{"formula": "Na3AsS4", "sg": "P-421c, #114", "case": "ion: Na, by: vacancy, directions: 1", "xc": "r²SCAN (on a learned potential's structures, which DFT didn't relax again where its forces were small, with any size correction from that potential's own relaxations)", "activation energy for sodium vacancy hopping [eV]": 0.02}
{"formula": "BaNa2O2", "sg": "P-3m1, #164", "case": "ion: Na, by: vacancy, directions: 1", "xc": "r²SCAN (on a learned potential's structures, which DFT didn't relax again where its forces were small, with any size correction from that potential's own relaxations)", "activation energy for sodium vacancy hopping [eV]": 0.18}